Calculated properties

According to RPBE, Si_2O≡Si dangling bond near the Si(001)/SiO2 interface (1.2 Å into the Si from interface 1, total charge 0, reaction: Si• + HF → Si-F + H) (remark: one path at one site in one model; the released atom ends up bonded, not free; more than one step, with one saddle converged; not checked against measurements) has an energy of the transition state relative to the neutral dangling bond alone and HF in the gas of 0.87 eV.
At the RPBE level, a near-interface As dangling bond backed by Al, Ga and In (one each) in an Al2O3 on As-terminated In0.5Ga0.5As(001) stack (1.1 Å into the In0.5Ga0.5As from interface 1, the upper As-terminated (001) face of In0.5Ga0.5As against Al2O3, total charge 0, reaction: among the atoms of As• + HF, a step that breaks F-H and forms As-H) (remark: one path at one site in one model; a more direct path may be much lower; not checked against measurements) shows an energy of the transition state relative to the neutral dangling bond alone and HF in the gas of 0.76 eV.
According to r2SCAN, a Si DB with three Si nearest neighbours near the interface of Si(001)/SiO2/HfO2 (0.6 Å into the Si from interface 4, the lower (001) face of Si against SiO2, total charge 0, reaction: Si• + HF → Si-F + H) (remark: one path at one site in one model; the released atom ends up bonded, not free; not checked against measurements) has an energy of the transition state relative to the neutral dangling bond alone and HF in the gas of 1.10 eV, an energy of the final state relative to the neutral dangling bond alone and HF in the gas of -0.26 eV and a reaction energy from separated reactants to separated products of 0.51 eV.
According to HISS, DB_In (back bonds to 2 As + 1 O) near the HfO2/InAs interface on the In-terminated (001) face of InAs (0.3 Å into the InAs from interface 1, the upper cation-terminated (001) face of InAs against HfO2, total charge 0, reaction: In• + HF → In-F + H) (remark: one path at one site in one model; the released atom ends up bonded, not free; not checked against measurements) has an energy of the transition state relative to the neutral dangling bond alone and HF in the gas of 0.46 eV, an energy of the final state relative to the neutral dangling bond alone and HF in the gas of -0.48 eV and a reaction energy from separated reactants to separated products of 0.86 eV.
At the HISS level, a Si dangling bond (backed by two Si and one O) near the interface of HfO2 on Si(001) (0.4 Å into the Si from interface 1, the upper (001) face of Si against HfO2, total charge 0, reaction: Si• + HF → Si-F + H) (remark: one path at one site in one model; the released atom ends up bonded, not free; an end point may not be fully relaxed; more than one step, with one saddle converged; not checked against measurements) shows an energy of the transition state relative to the neutral dangling bond alone and HF in the gas of 0.35 eV.
At the LC-ωPBE level, a Ge dangling bond back-bonded to three Ge atoms near the GeO2/Ge(001) interface (0.9 Å into the Ge from interface 1, total charge 0, reaction: Ge• + HF → Ge-F + H) (remark: one path at one site in one model; a route with other bond changes is lower; more than one step, with one saddle converged; not checked against measurements) shows an energy of the transition state relative to the neutral dangling bond alone and HF in the gas of 1.49 eV.